Task: estimate the HSE06 hybrid DFT result for P substituting for Se (10-fold site) in Sr2Bi2O2Se3 in C2/m (1 in 9) (remark: doubtful: the cell isn't fully relaxed).
Answer: calculated maximum gap around the Fermi energy 1.432 eV and calculated ε(lowest unoccupied) − ε(highest occupied) 0.000 eV